Computed values

HfGe4SiN8 in C2/m, No. 12 by PBEsol (remark: doubtful: it includes the strain energy of another functional's geometry) => ΔEf -0.41 eV per atom